Task: estimate the DFT-r2SCAN result for O on N's site next to Zn on Al's site in wurtzite AlN (P63mc) (in its lowest form at each charge) (remark: not checked against measurements).
Answer: lowest principal value of the elastic dipole (positive if it expands the crystal) (charge +1, Fermi level at the valence band top) 1.4 eV, middle principal value of the elastic dipole (positive if it expands the crystal) (charge +1, Fermi level at the valence band top) 2.5 eV and highest principal value of the elastic dipole (positive if it expands the crystal) (charge +1, Fermi level at the valence band top) 5.4 eV

Task: estimate the DD-r²SCAN result for fluorine substituting for oxygen in θ-Al2O3 (lowest-energy configuration for each charge state) (remark: not checked against measurements).
Answer: lowest principal value of the elastic dipole (positive if it expands the crystal) (charge -1, Fermi level at the valence band top) -1.3 eV, middle principal value of the elastic dipole (positive if it expands the crystal) (charge -1, Fermi level at the valence band top) 7.8 eV and highest principal value of the elastic dipole (positive if it expands the crystal) (charge -1, Fermi level at the valence band top) 18.8 eV

Task: estimate the DD-r²SCAN result for arsenic substituting for nitrogen next to a vacancy on the nitrogen sublattice in wurtzite GaN (P63mc, no. 186) (lowest-energy configuration for each charge state) (remark: not checked against measurements).
Answer: lowest principal value of the elastic dipole (positive if it expands the crystal) (charge 0) 13.3 eV, middle principal value of the elastic dipole (positive if it expands the crystal) (charge 0) 15.1 eV and highest principal value of the elastic dipole (positive if it expands the crystal) (charge 0) 27.9 eV

Task: estimate the DD-r²SCAN result for selenium substituting for oxygen in InGaZnO4 (P2/m, no. 10) (cation-ordered structure, lowest-energy configuration for each charge state) (remark: not checked against measurements).
Answer: lowest principal value of the elastic dipole (positive if it expands the crystal) (charge +2, Fermi level at the valence band top) 16.0 eV, middle principal value of the elastic dipole (positive if it expands the crystal) (charge +2, Fermi level at the valence band top) 19.2 eV and highest principal value of the elastic dipole (positive if it expands the crystal) (charge +2, Fermi level at the valence band top) 35.3 eV

Task: estimate the DFT-r2SCAN result for a potassium interstitial defect in 4H-SiC (P63mc, no. 186) (lowest-energy state along the hop path) (remark: depends on the cell's size; not checked against measurements).
Answer: lowest principal value of the elastic dipole (positive if it expands the crystal) (charge +1, Fermi level at the valence band top) 17.7 eV, middle principal value of the elastic dipole (positive if it expands the crystal) (charge +1, Fermi level at the valence band top) 17.7 eV and highest principal value of the elastic dipole (positive if it expands the crystal) (charge +1, Fermi level at the valence band top) 50.1 eV

Task: estimate the DFT-HSE06 result for chlorine substituting for oxygen next to nitrogen substituting for oxygen in monoclinic ZrO2 (lowest-energy configuration for each charge state) (remark: the supercell may bias an open shell's anisotropy; unreliable, as a carrier is only weakly bound; not checked against measurements).
Answer: lowest principal value of the elastic dipole (positive if it expands the crystal) (charge -1, Fermi level at the valence band top) 1.1 eV, middle principal value of the elastic dipole (positive if it expands the crystal) (charge -1, Fermi level at the valence band top) 9.8 eV and highest principal value of the elastic dipole (positive if it expands the crystal) (charge -1, Fermi level at the valence band top) 22.3 eV

Task: estimate the DD-r²SCAN result for fluorine substituting for oxygen next to fluorine substituting for oxygen in monoclinic HfO2 (lowest-energy configuration for each charge state) (remark: the pair may not be bound; not checked against measurements).
Answer: lowest principal value of the elastic dipole (positive if it expands the crystal) (charge +2, Fermi level at the valence band top) -4.5 eV, middle principal value of the elastic dipole (positive if it expands the crystal) (charge +2, Fermi level at the valence band top) 3.1 eV and highest principal value of the elastic dipole (positive if it expands the crystal) (charge +2, Fermi level at the valence band top) 4.8 eV

Q: What does DFT-HSE06 give for a potassium interstitial defect in alpha-quartz SiO2 (P3221, no. 154) (lowest-energy configuration for each charge state) (remark: a doubtful state; depends on the cell's size; not checked against measurements)?
A: The lowest principal value of the elastic dipole (positive if it expands the crystal) (charge -1, Fermi level at the valence band top) is 6.7 eV, the middle principal value of the elastic dipole (positive if it expands the crystal) (charge -1, Fermi level at the valence band top) is 7.9 eV and the highest principal value of the elastic dipole (positive if it expands the crystal) (charge -1, Fermi level at the valence band top) is 19.1 eV.